Compound; Space group; System; Theory; Remark; Isotropic ²⁹Si hyperfine coupling a [MHz]; Axial ²⁹Si hyperfine coupling b (A∥ = a + 2b) [MHz]
4H-SiC; P63mc; C on Si's site next to interstitial H, 4H polytype, charge 0, spin 1/2, on the hexagonal site of Si, about Cs symmetry, nucleus: Si with 4 C at 1.88 to 2.00 Å, 3.19 Å from the atom with the most spin; hybrid DFT (HSE06); the isotropic part lacks core polarization; -81.6; -6.35
diamond cubic Si; Fd3̄m; N interstitial (Nᵢ), charge 0, spin 1/2, about Cs symmetry, nucleus: Si with 4 Si at 2.29 to 2.36 Å, 2.29 Å from the atom with the most spin, mean of 2 alike; r2SCAN on HSE06 geometries; the isotropic part lacks core polarization; -14.1; -1.29
β-Si3N4; P63/m; vacancy of N next to interstitial H, charge -1, spin 1/2, on the N site with 3 Si at a mean 1.74 Å, about C1 symmetry, nucleus: Si with 4 N at 1.73 to 1.74 Å, 3.08 Å from the atom with the most spin; hybrid DFT (HSE06); "this charge is never the stable one; the isotropic part lacks core polarization"; -48.8; -2.94